Simulation summary

compound, space group, theory, density of electronic states at εF [per eV per atom]
rhombohedral Y3Cu2Ga7, R-3m, r²SCAN, 0.30
tetragonal Ba2Ag3InAl4, P-4m2, r²SCAN, 0.51
cubic La4RhAl12, Im-3m, r²SCAN, 0.32
tetragonal Y2Ir3CuP4, P-4m2, r²SCAN, 0.39
orthorhombic Mg3Zn2Ga2, Immm, r²SCAN, 0.27
orthorhombic Sr3Mg4Ga4, Immm, r²SCAN, 0.48
YCo2SnC, Cmcm, r²SCAN, 0.45
tetragonal SmMnSi, P4/nmm, r²SCAN, 0.27